Calculated properties

r²SCAN run on LaCoAs in I41md finished: calculated band gap = 0.00 eV
HSE06 run on Ga2Si in No. 12, on the lattice of Ga2Al finished: calculated band gap = 0.00 eV
PBEsol+D3 run on InGaAl2P4 in P-4m2 finished: calculated band gap = 1.45 eV
LDA run on MgCd4O5 in No. 82, -0.75% uniaxial strain along [001] finished: calculated band gap = 0.19 eV
HSE06 run on Al2PAs in No. 166 finished: calculated band gap = 0.96 eV
PBEsol run on ScAg3As2O8 in No. 12, at 4 GPa (remark: doubtful: two programs disagree under PBEsol) finished: calculated band gap = 0.73 eV
HSE06 run on CoRhAs2 in No. 31 finished: calculated band gap = 0.00 eV
HISS run on Ba2LaNbO6 in No. 87 finished: calculated band gap = 5.31 eV
HISS run on CdRhNiSn in No. 216 finished: calculated band gap = 0.00 eV
HSE06 run on GaN in R3m, -1.6% biaxial strain in the (0001) plane finished: calculated band gap = 3.18 eV; vs measured: unstrained GaN (2H, P63mc): band gap = 3.39 eV (direct)
WC run on NaLaHf2O6 in No. 146 finished: calculated band gap = 4.00 eV
SCAN run on Co2NbSi2 in No. 139, +2.4% biaxial strain in the (100) plane finished: calculated band gap = 0.00 eV
r²SCAN run on Ag5BiF8 in No. 12 finished: calculated band gap = 1.94 eV
HSE06 run on Ti3Mo2 in No. 166 finished: calculated band gap = 0.00 eV
GW (G₀W₀@r2SCAN) run on Ba2CuO2I in No. 166 finished: calculated band gap = 3.41 eV
HSE06 run on SiS2 in Pna21 finished: calculated band gap = 4.18 eV
LDA run on chalcopyrite GaAlN2 finished: calculated band gap = 2.92 eV
HSE06 run on PtO2F2 in P-1 finished: calculated band gap = 2.50 eV
DD-r2SCANH run on wurtzite-kesterite Cu2ZnSiS4, +2.4% biaxial strain in the (100) plane, other dimensions held finished: calculated band gap = 3.04 eV; vs measured: unstrained Cu2ZnSiS4 (α, orthorhombic): band gap = 3.04 eV
rVV10 run on HfPtSe3Te in P3m1, +0.75% biaxial strain in the (0001) plane finished: calculated band gap = 0.00 eV
r²SCAN run on Cu8Co in No. 139, on the lattice of Cu8Al finished: calculated band gap = 0.00 eV
mBEEF run on Pb3HgSeTe3 in No. 38 finished: calculated band gap = 0.64 eV
HSE12s run on Ru4SnN2O in No. 187 finished: calculated band gap = 0.00 eV
TASK run on MgH2 in No. 62 finished: calculated band gap = 3.71 eV
M06-2X run on MgCu2In2S5 in Cm finished: calculated band gap = 4.13 eV
HISS+SOC run on BeZn2Te3 in No. 156 finished: calculated band gap = 2.69 eV
GW (G₀W₀@r2SCAN) run on Y5InN6 in No. 10, +1.6% biaxial strain in the (010) plane finished: calculated band gap = 1.27 eV
HSE06 run on GaAlNAs in No. 156, at 6 GPa finished: calculated band gap = 0.00 eV
SCAN run on LaPbSbO6 in No. 149, +2% biaxial strain in the (11-20) plane, other dimensions held finished: calculated band gap = 2.31 eV
N12-SX run on Ca2TeF2 in I4/mmm, on the lattice of Sr2TeF2 finished: calculated band gap = 1.93 eV
HSE06 run on BeH2 in No. 122, -3.6% uniaxial strain along [100], other dimensions held finished: calculated band gap = 5.73 eV
LDA run on CaClI in No. 12 finished: calculated band gap = 3.96 eV